Simulation summary

crystal; space group; functional; result
rhombohedral NiSnO3 (nickel stannate); R-3, rhombohedral; r2SCAN+U+rVV10; average volume per atom 11.1 A^3/atom
Ba3SrLa4V8O24; P4/mmm; r2SCAN; "crystallographic density Dx 6.43 g/cm3; energy above the convex hull of competing phases -1 meV atom⁻¹; E_coh per atom 6.40 eV per atom"